Simulation summary

Crystal; Symmetry; Case; Method; Remark; A_iso(⁷⁷Se) [MHz]; ⁷⁷Se anisotropic HFCC A_dip (A∥ = A_iso + 2A_dip) [MHz]
monoclinic ZrO2; P21/c; selenium-for-oxygen substitution, charge +3, spin 1/2, on the O site with 3 Zr at a mean 2.09 Å, about C1 symmetry, nucleus: Se with 2 O at 1.90 to 2.04 Å and 4 Zr at 2.58 to 3.03 Å, part of the defect and with the most spin; r2SCAN on HSE06 geometries; "this charge is never the stable one; the isotropic part lacks core polarization; in a test radical the isotropic part was over 25% off the all-electron value"; 858; 265
alpha-Al2O3; -; selenium-for-oxygen substitution, charge +1, spin 1/2, about C2 symmetry, nucleus: Se with 4 Al at 2.18 to 2.33 Å, part of the defect and with the most spin; PBEsol on HSE06 geometries; "this charge is never the stable one; the isotropic part lacks core polarization; in a test radical the isotropic part was over 25% off the all-electron value"; 26.4; 340
beta-Si3N4; P63/m; Se on N's site, charge +2, spin 1/2, on the N site with 3 Si at a mean 1.73 Å, about C3h symmetry, nucleus: Se with 3 Si at 2.25 Å, part of the defect and with the most spin; r2SCAN on HSE06 geometries; "the isotropic part lacks core polarization; in a test radical the isotropic part was over 25% off the all-electron value"; 174; 310